First-principles data

Sn3SbAs [P63/mmc]
functional: r²SCAN+rVV10
calculated bandgap energy: 0.00 eV

Co2Au2O5 [P-1]
functional: r²SCAN+U
calculated bandgap energy: 0.00 eV

Cu3MgO4 [P-43n]
functional: r²SCAN+U
calculated bandgap energy: 1.25 eV

Ti₂FeCoSi [R3m]
functional: DFT-r2SCAN
calculated bandgap energy: 0.00 eV

MgBe₂AlP₃ [P6₃mc]
functional: DFT-r2SCAN
calculated bandgap energy: 0.89 eV

BeBrCl [Cmc21]
functional: rev-vdW-DF2
calculated bandgap energy: 5.53 eV

Y₂IrGe [P2₁/m]
functional: DFT-r2SCAN
calculated bandgap energy: 0.00 eV

Sc₂SbAs [R3̄m]
functional: DFT-r2SCAN
calculated bandgap energy: 0.00 eV

Al₃TiO₅N [P1]
functional: DFT-HSE06
calculated bandgap energy: 4.54 eV

Cu₃CrTe₂S₂ [Cmm2]
functional: DFT-r2SCAN
calculated bandgap energy: 0.00 eV

α-magnesium pyrophosphate
functional: DFT-HSE06
calculated bandgap energy: 7.28 eV

Sn₃Ge₂ [I4̄]
functional: DFT-r2SCAN
calculated bandgap energy: 0.00 eV

Mg₂BN₂F [R3̄m]
functional: DD-r²SCANH
calculated bandgap energy: 6.16 eV

Ba₂CePdO₆ [Fm3̄m]
functional: DFT-HSE06
calculated bandgap energy: 3.43 eV

tetragonal thallium indium ditelluride
functional: G0W0 with spin-orbit coupling
calculated bandgap energy: 1.10 eV
measured: band gap = 0.86 eV (indirect)

BaV2Sb2 [P21/m]
functional: DFT-r2SCAN
calculated bandgap energy: 0.00 eV